Simulation summary

Q: What does r2SCAN give for BaSrPd in F-43m?
A: The calculated band gap is 0.00 eV.

Task: estimate the r2SCAN result for VRuAs in F-43m, #216.
Answer: elastic constant (C11) 265 GPa, elastic constant (C12) 164 GPa and elastic constant (C44) 72.0 GPa

Q: What does r2SCAN+rVV10 give for Cs2CuHgCl6 in I4/mmm, #139?
A: The sizes of spin moments (with spin-orbit coupling, Cu) is 0.53 μB.

Q: What does r2SCAN give for Sr2NiCuAl4 in Amm2, #38?
A: The interband ε2 (3 eV) is 12 and the interband ε2 (5 eV) is 5.2.